Calculated properties

With PBE0-D3(BJ)//ωB97X-D3(BJ), we obtain for the gas-phase ion-pair dissociation e⁻ + Si(CF3)F2 → Si(CF3)F⁺ + F⁻ + e⁻ (remark: not checked against measurements) a 0 K thermochemical limit for the reaction of 11.35 eV. Calculations on the appearance of O⁺ from gaseous FeO(OH) under electron impact (co-products: Fe(OH) + 2 e⁻) with CCSD(T)//ωB97X-D3(BJ) (remark: not checked against measurements; a large triples correction; a ground state's spin is unsure) yield a 0 K thermochemical limit for the reaction of 18.21 eV. Calculations on gas-phase negative ion formation via e⁻ + ZrCl3(NCO) → ZrCl2(NCO) + Cl⁻ with B2GP-PLYP-D3(BJ)//ωB97X-D3(BJ) (remark: not checked against measurements) yield a 0 K thermochemical limit for the reaction of 1.48 eV. With B2GP-PLYP-D3(BJ)//ωB97X-D3(BJ), we obtain for the appearance of O⁺ from gaseous SbOCl2 under electron impact (co-products: SbCl2 + 2 e⁻) (remark: not checked against measurements) a 0 K thermochemical limit for the reaction of 16.49 eV. Calculations on the gas-phase dissociative electron attachment e⁻ + FeCp(SiH3)(CO) → FeCp(SiH3)⁻ + CO with B2GP-PLYP-D3(BJ)//ωB97X-D3(BJ) (remark: not checked against measurements; spin-contaminated) yield a 0 K thermochemical limit for the reaction of -0.03 eV. Calculations on the F-loss channel forming NbF4⁻ in DEA to gaseous NbF5 with CCSD(T)//ωB97X-D3(BJ) (remark: not checked against measurements) yield a 0 K thermochemical limit for the reaction of 3.60 eV. Calculations on the gas-phase dissociative electron attachment e⁻ + AlCl2(OEt) → AlCl(OEt) + Cl⁻ with ωB97M-V//ωB97X-D3(BJ) (remark: not checked against measurements) yield a 0 K thermochemical limit for the reaction of 1.53 eV. With r2SCAN-D4//ωB97X-D3(BJ), we obtain for the gas-phase dissociative electron attachment e⁻ + Mo(EtCp)H2 → MoH2 + EtCp⁻ (remark: not checked against measurements) a 0 K thermochemical limit for the reaction of 1.63 eV.